First-principles data

Crystal & Functional & Isotropic Poisson's ratio & Elastic constant C12 [GPa] & Elastic constant C13 [GPa] & Elastic constant C44 [GPa] & Elastic constant C66 [GPa] \\
\hline
L12 Zr3Al & r²SCAN & 0.257 & 76.7 & 76.7 & 79.2 & 79.2 \\